DFT results

## Br1 Cl1 Cs4 N6 [Cmmm, no. 65]
HSE06 results
conduction-band effective mass: 0.68 m₀